Calculated properties

Q: What does PBE0-D3(BJ) give for the gas-phase reaction Sb(tBu)Cl2 → SbCl2 + tBu?
A: The Sb-C bond distance to the departing ligand in the reactant complex is 2.187 angstrom, the overall Wiberg-Mayer bond order between the leaving ligand and the rest of the complex is 0.85, the relaxed force constant (1/compliance constant) of the scissile bond is 172 N/m, the Q_Bader(L), L = leaving ligand, reactant geometry is -0.24 e and the De (frozen fragment geometries) is 246 kJ/mol.